r²SCAN+rVV10 gives N₂H₄ on H-covered Ru(0001) (θ_H = 1 ML, fcc hollows) (non-dissociative adsorption, θ = 0.99 nm⁻²) a minimum N-Ru distance between adsorbate N and surface Ru of 2.34 angstrom, a largest change in nitrogen-hydrogen bond length on adsorption of 0.009 angstrom and a largest Δr(N–N) upon adsorption of 0.005 angstrom.